First-principles data

Calculations on TbPO₄ (I4₁/amd, tetragonal) with r2SCAN (remark: of the electrons alone, at long wavelengths) yield a birefringence of 0.102.
Calculations on Ba2TbNbO6 (I4/m) with r2SCAN (remark: of the electrons alone, at long wavelengths) yield a birefringence of 0.00947.